Computed values

| formula | system | functional | remark | segregation energy to the 2nd atomic layer from the 9th (negative = energetically favored) [eV] |
|---|---|---|---|---|
| clean Ge(001)-2×1 | neutral Al atom on Ge's site, 1.28 nm² cell | r²SCAN+rVV10 | this method missed its lab check | -0.02 |